DFT results

HSE06 ΔSCF on r2SCAN+rVV10 geometries predicts that a surface Zr atom (bonded to 6 O, and to C of the adsorbate; 0.9 Å below the adsorbate-free surface's top heavy atom) beside intact adsorbed ZnEt2 on bare m-ZrO2(-111) surface (adsorption density 0.75 nm⁻²) (remark: its lab check passed, but had no case like this; its calibration, in a metal, may not carry over; less sure for a transition metal in a compound) has a Zr 3d5/2 core ionization energy (relative to the vacuum level of the surface with no adsorbate, calibrated using one experimental peak) of 186.75 eV.